At the HSE06 hybrid DFT level, K<sub>27</sub>Li<sub>5</sub>Si<sub>32</sub> in P1, #1 shows a total magnetic moment per atom of 0.00 μ_B/atom.
At the r2SCAN meta-GGA level, Mn<sub>31</sub>OsN<sub>32</sub> in Pm-3m, #221 shows a calculated E<sub>gap</sub> of 0.00 eV.
At the r2SCAN+rVV10 level, Na<sub>11</sub>CuSi<sub>12</sub>O<sub>12</sub>N<sub>12</sub> in P1, #1 shows a self-trapped hole (STH) level above E<sub>v</sub> of 3.04 eV and a self-trapping energy of the hole polaron of 1.87 eV.
According to r2SCAN meta-GGA, Mn<sub>2</sub>InN in R-3m, #166 has a bulk modulus B of 84 GPa.
According to an optimally tuned hybrid with spin-orbit coupling, Ag4TeO5 in C2/c has a calculated E<sub>gap</sub> of 1.91 eV.
According to r2SCAN0, CaLu<sub>5</sub>Sc<sub>5</sub>SiO<sub>18</sub> in Pc, #7 has an atomic volume of 12.5 Å³ per atom.
According to HSE06 hybrid DFT, BeSi2CN2 in I-4m2 has a ΔH<sub>f</sub> of -0.92 eV/atom.
According to HSE06 hybrid DFT, BeSb<sub>2</sub> in C2/c, #15 has a calculated min. direct gap of 0.73 eV and a calculated band-gap energy (incl. SOC) of 0.42 eV.
At the vdW-DF-cx level, Sb(SeO3)F3 in P3 shows a calculated E<sub>gap</sub> of 2.91 eV.
According to HSE06 hybrid DFT, Zr<sub>3</sub>Ni<sub>3</sub>As<sub>4</sub> in I-43d, #220 has a calculated min. direct gap of 1.28 eV.
According to r2SCAN meta-GGA, V<sub>2</sub>W<sub>3</sub>O<sub>12</sub> in Cmm2, #35 has a ΔH<sub>f</sub> of -2.35 eV/atom.
At the r2SCAN+U level, Tl<sub>2</sub>WO<sub>4</sub> (thallium(I) tungstate) in P-1, #2 shows a total magnetic moment per atom of 0.00 μ_B/atom.
According to r2SCAN meta-GGA, NaTh<sub>2</sub>S<sub>3</sub> in R-3m, #166 has a D<sub>calc</sub> of 6.72 g/cm3, a decomposition energy (negative if stable) of 72 meV atom⁻¹, a cohesive energy of 5.56 eV/atom and a D(E<sub>F</sub>) of 0.12 per eV per atom.
At the r2SCAN meta-GGA level, Ni<sub>26</sub>Pt<sub>4</sub>Au<sub>2</sub>GaGe<sub>30</sub>B in Pm, #6 shows a D<sub>calc</sub> of 9.28 g/cm3, a cohesive energy of 4.56 eV/atom and a D(E<sub>F</sub>) of 0.279 per eV per atom.
At the r2SCAN+rVV10 level, YAlGeTe in P-3m1, #164 shows a D<sub>calc</sub> of 4.96 g/cm3, a decomposition energy (negative if stable) of 70 meV atom⁻¹, a cohesive energy of 4.50 eV/atom and a D(E<sub>F</sub>) of 0.18 per eV per atom.
At the r2SCAN meta-GGA level, Gd<sub>2</sub>CrO<sub>6</sub> in C2/c, #15 (remark: the magnetic order is undecided) shows a total magnetic moment per atom of 0.00 μ_B/atom.